Within transition-state theory on optB88-vdW//r2SCAN+rVV10, Mo(CO)6 adsorbed on a full inhibitor layer of 2,2,6,6-tetramethyl-3,5-heptanedione (enol) (bound by Hthd + OH* → C11H19O2* + H2O; 1.4 per nm²), less one molecule per cell, on amorphous SiO2 with 4.1 OH per nm² (1.45 nm² cell, gas at 10 Pa) (remark: not checked against measurements; one patch of a glass that a learned potential made; the slab has a lower form; with estimated vibrations) is found to have a log10 of the equilibrium site occupancy (fraction of sites) by the intact molecule at 250 °C, neglecting reactions of -3.2.